{"compound": "monoclinic HfO2", "space_group": "P21/c", "system": "S on O's site next to interstitial Cu, charge 0, spin 1/2, on the O site with 3 Hf at a mean 2.08 Å, about C1 symmetry, nucleus: Hf with 7 O at 2.08 to 2.28 Å and 1 Cu at 2.65 Å, 2.65 Å from the atom with the most spin", "method": "PBEsol on HSE06 geometries", "remark": "hardly checked against measurements for such a metal; this charge is never the stable one; the orbital term is left out, and may be large; the isotropic part lacks core polarization", "isotropic hyperfine coupling constant of ¹⁷⁷Hf [MHz]": 26.7, "¹⁷⁷Hf dipolar HFC A_dip (A∥ = A_iso + 2A_dip) [MHz]": 7.92}
{"compound": "amorphous SiO2 surface with 4.1 OH groups per nm²", "system": "band of the bend of OH bonded to Si (mixed with the Si-O stretch of OH bonded to Si; motion of the slab's own bonds; the lower in wavenumber of 2 such; 2 modes per cell) at the reacting site after the step O-H* + O-Ru(C5H5)* → (O)2Ru* + CpH (earlier: RuCp2 binds at O-H and loses Cp as CpH), cell covering 1.5 square nanometres", "method": "DFT-PBEsol", "remark": "such values missed their lab check in r2SCAN+rVV10; one small patch, and a learned potential made the glass; the product may have lower forms", "intensity-weighted harmonic frequency ΣI_iω_i/ΣI_i [cm-1]": 844}
{"compound": "m-zirconium dioxide", "system": "N-on-O substitution, O site surrounded by 3 Zr atoms averaging 2.09 Å away, m_tot(q = 0) = 1 μB, m_tot(q = -1) = 0 μB, q = -1 not in its ground-state configuration", "method": "DD-r2SCAN", "remark": "one charge is never the lowest (negative U)", "(0/-1) defect level above the top of the valence band [eV]": 2.51, "(0/-1) defect level below the bottom of the conduction band [eV]": 3.50}
{"compound": "amorphous phase of In-Ga-Zn-O with 3:2:1 cation stoichiometry", "system": "O atom (bonded to 2 In, 1 Ga and 1 Zn at 1.89 to 2.49 Å), pristine, quenched model 3", "method": "r2SCAN with semicore states", "remark": "such values missed their lab check; a learned potential made the glass; the sign means little, as η is near 1", "C_Q(¹⁷O) [MHz]": 2.39}
{"compound": "W transport along the Σ7 symmetric tilt grain boundary of fcc Ir (boundary plane (321), tilt axis [-111])", "method": "DFT-r2SCAN", "remark": "this method missed its lab check", "E(substitutional W) − E(most stable W state there) [eV]": 0.00, "energy of the W_Ir–V_Ir pair relative to the most stable W state there [eV]": 1.35}
{"compound": "aluminum nitride", "system": "B-on-Al substitution paired with a B-on-Al substitution, charge +1, spin 1/2, about C1 symmetry, nucleus: Al with 4 N at 1.87 to 1.94 Å, 1.94 Å from the atom with the most spin", "method": "r2SCAN on HSE06 geometries", "remark": "the isotropic part lacks core polarization", "²⁷Al Fermi contact coupling A_iso [MHz]": -28.1, "b(²⁷Al) = (A∥ − A_iso)/2 [MHz]": 0.62}
{"compound": "alpha-aluminum oxide", "space_group": "R-3c", "system": "Hg-on-Al substitution, charge +2, spin 1/2, about C1 symmetry, nucleus: O with 3 Al at 1.89 to 2.02 Å and 1 Hg at 2.00 Å, 2.82 Å from the atom with the most spin", "method": "DFT-HSE06", "¹⁷O principal hyperfine coupling constant (smallest in magnitude) [MHz]": 0.85, "intermediate-magnitude principal value of the ¹⁷O hyperfine tensor [MHz]": 1.16, "¹⁷O HFC principal value Aii (greatest in magnitude) [MHz]": -21.5, "core-polarisation term of the isotropic ¹⁷O HFCC [MHz]": 5.69}
{"compound": "CH3OH(ads) → CH2OH(ads) + H(ads) on Rh(111) at an O precoverage of 11.9 nm⁻²", "system": "1.01 nm² of surface per periodic cell", "method": "rev-vdW-DF2", "remark": "this method missed its lab check on clean surfaces' barriers; the barrier may be too high, as the path starts above the reactants' lowest state; any barrier to entering the layer is left out", "Ea,app (from the gas-phase reactant) [eV]": 0.28}
{"compound": "reaction Ti(HN(CH3)2)(N(CH3)2)Cp(NH)* → Ti(N(CH3)2)Cp(NH)* + HN(CH3)2* on N/Ti-terminated TiN(100)", "method": "harmonic transition-state theory on rev-vdW-DF2", "remark": "this method missed its lab check on barriers", "log10(kf/s⁻¹) at 200 °C": 10.4, "log10(kf/s⁻¹) at 300 °C": 11.0, "log10(kf/s⁻¹) at 400 °C": 11.4, "log10 of the reverse rate constant in s⁻¹ at 300 °C, per site at unit coverages": -0.9}
{"compound": "ZrB2", "space_group": "P6/mmm", "system": "AlB2-type structure, in tension along [2-1-10], other stresses relaxed", "method": "DFT-r2SCAN", "remark": "past the first instability in r2SCAN", "separation of the neighboring boron atoms pulled apart most under tensile loading to 12.5% strain [angstrom]": 2.027, "separation of the neighboring boron atoms pulled apart most under tensile loading to 15% strain [angstrom]": 2.066, "separation of the neighboring boron atoms pulled apart most under tensile loading to 17.5% strain [angstrom]": 2.103, "separation of the neighboring boron atoms pulled apart most under tensile loading to 20% strain [angstrom]": 2.141, "separation of the neighboring boron atoms pulled apart most under tensile loading to 22.5% strain [angstrom]": 2.180, "separation of the neighboring boron atoms pulled apart most under tensile loading to 25% strain [angstrom]": 2.218}
{"compound": "bixbyite-phase In2O3(111) after hydroxylation, with 3.4 OH/nm² in bridging positions", "system": "N atom (in C4H13N2Si; bonded to 2 C and Si) of the adsorbed product of the step O-H* + SiH(NMe2)3 → O-SiH(NMe2)2* + HNMe2, adsorbate coverage of 0.56 per nm²", "method": "HSE06 ΔSCF on r2SCAN+rVV10 geometries", "remark": "its lab check passed, but had no case like this; the product may have lower forms", "BE(N 1s) relative to E_vac of the surface prior to adsorption (single-line experimental calibration) [eV]": 403.23}
{"compound": "OH/NH-terminated β-Si3N4(0001) with 6.0 OH nm⁻² and 6.0 NH nm⁻²", "system": "surface O atom (bonded to Si, and to Hf of the adsorbate; 0.2 Å above the adsorbate-free surface's top heavy atom) beside reacted HfCp(NMe2)3 (turned into C11H24HfN3 (with H from the slab, on O)), adsorbate coverage of 0.67 per nm²", "method": "r2SCAN+rVV10", "remark": "the surface is metastable, as it has a lower form; other products may be lower", "O-Si bond distance [angstrom]": 1.60, "O–Hf bond length to the adsorbate [angstrom]": 2.22}